First-principles data

crystal; case; theory; remark; result
O-deficient Ge-doped monoclinic Hf0.5Zr0.5O2 (P21/c), 6.25% of cations replaced by Ge and 3.12% of O sites vacant without charge compensation; zero stress, one Hf15Zr15Ge2O62 special quasirandom structure (SQS); r²SCAN; not checked against measurements; "one third of the trace of the static dielectric tensor at fixed strain 19.3; mean optical dielectric constant 4.80; smallest principal value of εr^S (static) 16.7; ε2^S (static, ε1^S ≤ ε2^S ≤ ε3^S, principal values) 19.9; highest principal component of the static clamped-strain permittivity 21.3"
Sr-doped monoclinic Hf0.5Zr0.5O2 (P21/c) with Sr on 3.12% of cation sites and charge-compensating vacancies on 1.56% of O sites; in-plane lattice fixed to the polar phase's (111) plane at +2% biaxial strain, most stable orientation of this phase, one Zr16Hf15SrO63 special quasirandom structure; r²SCAN+rVV10; not checked against measurements; "one third of the trace of the static dielectric tensor at fixed strain 19.8; static εzz at fixed strain, z along the film normal, the long axis at about 55° and the twofold axis at about 55° to z, and z within the obtuse angle 20.9; mean optical dielectric constant 4.82; smallest principal value of εr^S (static) 16.9; ε2^S (static, ε1^S ≤ ε2^S ≤ ε3^S, principal values) 20.9; highest principal component of the static clamped-strain permittivity 21.6"
perovskite-phase PbTiO3; (001) thin film, -2% in-plane biaxial strain, P4mm, pseudocubic setting with a ≤ b, single domain, clamped cell, 0 K; PBEsol; "the same calculation in r2SCAN+rVV10 missed its lab check; the cell is polar, so this may be a frozen ferroelectric's response"; "average static dielectric constant 129; static k value in the film thickness direction 28.2; a-axis static dielectric constant 180; static permittivity εb 180; c-axis static κ 28.2"
TiO2 (anatase, 8 f.u.) with Ti partially replaced by 2 Ga and 1 W; single-domain Cm phase, lowest-energy configuration sampled, clamped at its stress-free lattice, 0 K, parent anatase axes ordered a ≤ b; PBEsol; the same calculation in r2SCAN+rVV10 missed its lab check; "average static dielectric constant 36.7; a-axis static dielectric constant 42.4; static permittivity εb 46.3; c-axis static κ 21.3"
HfO2 (polar orthorhombic, Pca2_1) co-doped with Al on 12.5% and Ce on 6.25% of cation sites, with charge-compensating vacancies on 3.12% of the O sublattice; zero stress, one Hf26Al4Ce2O62 special quasirandom structure (SQS); r²SCAN+rVV10; -; "one third of the trace of the static dielectric tensor at fixed strain 24.6; εaa(0) at fixed strain, a being the long axis 20.4; κ along b (static, fixed strain) 23.4; ε33^S (static, polar axis c) 29.8"
orthorhombic Pca2₁ HfO2 with Ce on 12.5% of cation sites, the dopants ordered in consecutive neighbouring cation planes perpendicular to the polar phase's b axis; relaxed lattice, Hf28Ce4O64 simulation cell; r²SCAN+rVV10; -; "one third of the trace of the static dielectric tensor at fixed strain 24.1; εaa(0) at fixed strain, a being the long axis 20.7; κ along b (static, fixed strain) 25.2; ε33^S (static, polar axis c) 26.4"
polar orthorhombic (Pca21) HfO2 with Ca on 3.12% of the cation sites and compensating vacancies on 1.56% of the O sites; (111) film, 0% biaxial strain, one Hf31CaO63 SQS; r²SCAN; not checked against measurements; "one third of the trace of the static dielectric tensor at fixed strain 21.6; static dielectric constant perpendicular to the film plane at constant strain 21.9; mean optical dielectric constant 4.65; εaa(0) at fixed strain, a being the long axis 19.2; κ along b (static, fixed strain) 23.0; ε33^S (static, polar axis c) 22.5"
polar orthorhombic (Pca21) HfO2 with Ba on 3.12% of the cation sites and compensating vacancies on 1.56% of the O sites; (001) film, -2% biaxial strain, one Hf31BaO63 SQS; r²SCAN+rVV10; not checked against measurements; "one third of the trace of the static dielectric tensor at fixed strain 19.8; static dielectric constant perpendicular to the film plane at constant strain 21.5; mean optical dielectric constant 4.73; εaa(0) at fixed strain, a being the long axis 17.8; κ along b (static, fixed strain) 20.2; ε33^S (static, polar axis c) 21.5"
polar orthorhombic (Pca21) HfO2 with Al on 6.25% of the cation sites and compensating vacancies on 1.56% of the O sites; (001) film, 0% biaxial strain, one Hf30Al2O63 SQS; r²SCAN+rVV10; not checked against measurements; "one third of the trace of the static dielectric tensor at fixed strain 23.0; static dielectric constant perpendicular to the film plane at constant strain 26.5; mean optical dielectric constant 4.63; εaa(0) at fixed strain, a being the long axis 19.1; κ along b (static, fixed strain) 23.3; ε33^S (static, polar axis c) 26.5"
In/Nb co-doped tetragonal HfO2 (P42/nmc) with 12.5% In and 12.5% Nb on the cation sites; zero stress, one Hf24In4Nb4O64 special quasirandom structure (SQS); PBEsol; "the same calculation in r2SCAN+rVV10 missed its lab check; the tetragonal cell is distorted, and is tetragonal only on average"; "one third of the trace of the static dielectric tensor at fixed strain 52.0; smallest principal value of εr^S (static) 19.6; ε2^S (static, ε1^S ≤ ε2^S ≤ ε3^S, principal values) 55.9; highest principal component of the static clamped-strain permittivity 80.6"
tetragonal polymorph of ZrO2 (P42/nmc); epitaxial constraint: polar phase (101), biaxial strain +3%, orientation chosen by lowest energy for this phase; r²SCAN; "the same calculation in r2SCAN+rVV10 missed its lab check; the tetragonal cell is distorted, and is tetragonal only on average"; "one third of the trace of the static dielectric tensor at fixed strain 27.8; static relative permittivity perpendicular to the film plane, strain held fixed, 4-fold axis inclined about 45° to the normal 25.4; smallest principal value of εr^S (static) 18.5; ε2^S (static, ε1^S ≤ ε2^S ≤ ε3^S, principal values) 31.9; highest principal component of the static clamped-strain permittivity 33.0"
Be-doped monoclinic ZrO2 (P21/c) with Be on 6.25% of cation sites and charge-compensating vacancies on 3.12% of O sites; zero stress, one Zr30Be2O62 special quasirandom structure (SQS); LDA; -; "one third of the trace of the static dielectric tensor at fixed strain 17.9; smallest principal value of εr^S (static) 15.4; ε2^S (static, ε1^S ≤ ε2^S ≤ ε3^S, principal values) 18.5; highest principal component of the static clamped-strain permittivity 19.9"
Al-doped rutile TiO2 with 2 Al replacing Ti and 1 O vacancy per 16 formula units; lowest arrangement found, (001) film at 0% biaxial strain, space group Fmm2, the ideal rutile cell's axes a ≤ b, single domain at 0 K and fixed strain; r²SCAN+rVV10 with PBEsol's Born charges and ε∞; "this method missed its lab check; a very soft mode makes the permittivity uncertain normal to the film; functionals disagree over twofold along one direction; functionals disagree on whether it's polar; the cell is polar, so this may be a frozen ferroelectric's response; undoped rutile TiO2 comes out much too soft"; "average static dielectric constant 372; static k value in the film thickness direction 930; a-axis static dielectric constant 95.4; static permittivity εb 95.4; c-axis static κ 930"
vacancy-compensated N-doped tetragonal HfO2 (P42/nmc), with N on 3.12% of anion sites and vacancies on 1.56% of O sites; relaxed lattice, Hf32O61N2 simulation cell; LDA; "the same calculation in r2SCAN+rVV10 missed its lab check; linear only in small fields"; "one third of the trace of the static dielectric tensor at fixed strain 48.6; smallest principal value of εr^S (static) 19.7; ε2^S (static, ε1^S ≤ ε2^S ≤ ε3^S, principal values) 59.5; highest principal component of the static clamped-strain permittivity 66.7"
polar orthorhombic (Pca21) HfO2 with Y on 12.5% of the cation sites, Ce on 6.25% of the cation sites and compensating vacancies on 3.12% of the O sites; stress-free, one quasi-random Hf26Y4Ce2O62 cell; LDA; the polar phase is strongly distorted; "one third of the trace of the static dielectric tensor at fixed strain 26.1; εaa(0) at fixed strain, a being the long axis 21.1; κ along b (static, fixed strain) 27.4; ε33^S (static, polar axis c) 29.6"
monoclinic (P21/c) Hf0.5Zr0.5O2 with Mg on 3.12% of the cation sites and compensating vacancies on 1.56% of the O sites; clamped to the polar phase's (001) plane at +3% biaxial strain, in its own lowest orientation, one quasi-random Zr16Hf15MgO63 cell; r²SCAN+rVV10; not checked against measurements; "one third of the trace of the static dielectric tensor at fixed strain 18.6; εr,⊥ (static, clamped), long axis and twofold axis in the film's plane 20.4; mean optical dielectric constant 4.64; smallest principal value of εr^S (static) 15.9; ε2^S (static, ε1^S ≤ ε2^S ≤ ε3^S, principal values) 19.5; highest principal component of the static clamped-strain permittivity 20.5"
ZrO2 (polar orthorhombic, Pca2_1) co-doped with Ga on 3.12% and Sc on 3.12% of cation sites, with charge-compensating vacancies on 1.56% of the O sublattice; zero stress, one Zr30GaScO63 special quasirandom structure (SQS); r²SCAN+rVV10; -; "one third of the trace of the static dielectric tensor at fixed strain 25.7; εaa(0) at fixed strain, a being the long axis 21.5; κ along b (static, fixed strain) 26.3; ε33^S (static, polar axis c) 29.4"
ZrO2:Ce (6.25 cat%) in the monoclinic P21/c phase; in-plane lattice fixed to the polar phase's (111) plane at +2% biaxial strain, most stable orientation of this phase, one Zr30Ce2O64 special quasirandom structure; LDA; not checked against measurements; "one third of the trace of the static dielectric tensor at fixed strain 21.9; static εzz at fixed strain, z along the film normal, the long axis at about 55° and the twofold axis at about 55° to z, and z within the obtuse angle 22.5; mean optical dielectric constant 5.63; smallest principal value of εr^S (static) 19.0; ε2^S (static, ε1^S ≤ ε2^S ≤ ε3^S, principal values) 22.7; highest principal component of the static clamped-strain permittivity 24.0"
monoclinic (P21/c) HfO2 with V on 6.25% of the cation sites and N on 3.12% of the anion sites; stress-free, one quasi-random Hf30V2O62N2 cell; r²SCAN+rVV10; -; "one third of the trace of the static dielectric tensor at fixed strain 18.3; smallest principal value of εr^S (static) 15.5; ε2^S (static, ε1^S ≤ ε2^S ≤ ε3^S, principal values) 19.5; highest principal component of the static clamped-strain permittivity 19.8"
perovskite BaTiO3 with 1 Ti substituting for Ba and 1 Ba vacancy per 8 formula units; minimum-energy configuration among those sampled, fully optimized, Pm symmetry, a ≤ b ≤ c in pseudocubic notation, monodomain, clamped-cell response at 0 K; LDA; "the same calculation in r2SCAN+rVV10 missed its lab check; the cell is polar, so this may be a frozen ferroelectric's response"; "average static dielectric constant 44.4; a-axis static dielectric constant 69.6; static permittivity εb 47.2; c-axis static κ 16.6"
polar orthorhombic (Pca21) Hf0.5Zr0.5O2 with Gd on 6.25% of the cation sites and compensating vacancies on 1.56% of the O sites; (001) film, -3% biaxial strain, one Hf15Zr15Gd2O63 SQS; PBEsol; not checked against measurements; "one third of the trace of the static dielectric tensor at fixed strain 22.8; static dielectric constant perpendicular to the film plane at constant strain 25.8; mean optical dielectric constant 5.29; εaa(0) at fixed strain, a being the long axis 19.3; κ along b (static, fixed strain) 23.2; ε33^S (static, polar axis c) 25.8"
polar orthorhombic (Pca21) Hf0.25Zr0.75O2 with Ge on 3.12% of the cation sites; zero stress, one Zr24Hf7GeO64 special quasirandom structure (SQS); LDA; -; "one third of the trace of the static dielectric tensor at fixed strain 24.0; εaa(0) at fixed strain, a being the long axis 20.5; κ along b (static, fixed strain) 26.2; ε33^S (static, polar axis c) 25.3"
monoclinic (P21/c) HfO2 with uncompensated vacancies on 3.12% of the O sites; clamped to the polar phase's (111) plane at 0% biaxial strain, in its own lowest orientation, Hf32O62 cell; PBEsol; "not checked against measurements; the monoclinic phase is strongly distorted"; "one third of the trace of the static dielectric tensor at fixed strain 24.4; εzz(0) at fixed strain, z along the film normal, long axis ≈55° and twofold axis ≈55° from z, z within its acute angle 20.8; mean optical dielectric constant 5.45; smallest principal value of εr^S (static) 16.2; ε2^S (static, ε1^S ≤ ε2^S ≤ ε3^S, principal values) 22.9; highest principal component of the static clamped-strain permittivity 34.2"
tetragonal (P42/nmc) ZrO2 co-doped with Y on 6.25% and Ti on 3.12% of the cation sites, with compensating vacancies on 1.56% of the O sites; zero stress, one Zr29Y2TiO63 special quasirandom structure (SQS); PBEsol; the same calculation in r2SCAN+rVV10 missed its lab check; "one third of the trace of the static dielectric tensor at fixed strain 40.3; smallest principal value of εr^S (static) 23.3; ε2^S (static, ε1^S ≤ ε2^S ≤ ε3^S, principal values) 44.7; highest principal component of the static clamped-strain permittivity 53.0"